mBEEF gives a (112̄0) slab of Pt₃CuAl₆ in No. 156 (film thickness 8.4 Å) (remark: doubtful) a density of states within about 0.2 eV of the Fermi level of 0.373 states/eV per atom.

r²SCAN predicts that a Zn-on-Bi substitution (Zn(Bi)) (site 2 of 2) in Sr₂Bi₂O₅ in No. 11 (1 out of 8) has a substitution energy of 1.42 eV.

r2SCAN+rVV10 predicts that a (100) slab of YNbSn in No. 129 (film thickness 4.2 Å) has a work function of 3.45 eV.

r2SCAN+rVV10 gives an Ag-on-Co substitution (Ag(Co)) (next to 1 Co, 2 Fe, 7 Ni and 2 Pd) in Fe₃Co₃PdNi₉ in No. 6 (1 out of 6) a density of states within about 0.4 eV of the Fermi level of 0.769 states/eV per atom, a spin polarisation near the Fermi level of -65.57 %, a net spin moment of the cell of 40.28 μB and a largest spin moment on one atom of 3.143 μB.

r2SCAN+rVV10 gives Fe substituting for Co (site 1 of 8) in NbVCo2Ge2 in Pm (1 in 16) (remark: doubtful: it includes the strain energy of another functional's geometry) a substitution energy of 1.20 eV.

r²SCAN predicts that Ca₂Au₄SO₇ in No. 1 (small pair separation) has an interaction energy of the pair (negative for attraction) of -0.461 eV.

HSE predicts that a neutral C vacancy defect (Vac(C)) (site 3 of 3) in TaNbCN in No. 156 (48-atom supercell, referenced to the pure elements) (remark: doubtful: it includes the strain energy of another functional's geometry) has a formation energy of 1.25 eV.

vdW-DF2 predicts that a (100) slab of RbSrSb in No. 129 (film thickness 8.4 Å) has an ionization energy of 2.81 eV.

GGA-PBEsol predicts that a thin (100)-oriented layer of HfNbPd (~8 Å thick, indexed on the ordered crystal's axes) has a density of states within about 0.2 eV of the Fermi level of 0.843 states/eV per atom.

HSE predicts that a (110) slab of GdAg₂ in No. 139 (film thickness 13.0 Å) has a calculated band gap of 0.00 eV.

r²SCAN predicts that a Hg-on-Al substitution (Hg(Al)) (3-fold site) in Sr₅Al₅Sn in No. 187 (1 out of 20) has a density of states within about 0.4 eV of the Fermi level of 0.371 states/eV per atom.

GW (G₀W₀@r2SCAN) predicts that Rb₂PdH₂ in No. 139 has a calculated smallest direct gap of 2.167 eV.

r²SCAN gives a neutral P interstitial (Pᵢ) in La₅PSe₄ in No. 139 (30-atom supercell, referenced to the pure elements) a formation energy of 1.13 eV.

AM05 predicts that Sc substituting for Zr in Ti2ZrMoC4 in R3m (1 in 4) (remark: doubtful: it includes the strain energy of another functional's geometry) has a substitution energy of 0.30 eV.

HSE gives Cs2LiSb in Cmcm a calculated band gap of 1.48 eV.

GGA-PBEsol gives a P-on-S substitution (P(S)) (site 4 of 4) in Zr₂CoS₄ in No. 8 (dopant: P, 12.5%) a density of states within about 0.4 eV of the Fermi level of 0.558 states/eV per atom, a net spin moment of the cell of 0.000 μB and a largest spin moment on one atom of 0.000 μB.